DFT results

1. ordered Ta0.25Nb0.75Co2Ga (No. 221): GGA-PBEsol volumetric mass density 9.894 g/cm^3, mean nearest-neighbor separation 2.543 angstrom, lattice parameter along the a axis 5.878 angstrom, average distance between Ta and its 8 nearest neighbours 2.541 angstrom, average distance between Nb and its 8 nearest neighbours 2.547 angstrom